Simulation summary

Ti(CH3CH(CH3)O)2 adsorbed on Si/Ti-terminated C54-TiSi2(131) (axes a < b < c) / RPBE//rev-vdW-DF2 (remark: the same calculation in rev-vdW-DF2 missed its lab check) / ΔE$_{f}$ [Ti(s), CH$_{4}$(g), H$_{2}$O(g), H$_{2}$(g) reference]: 1.54 eV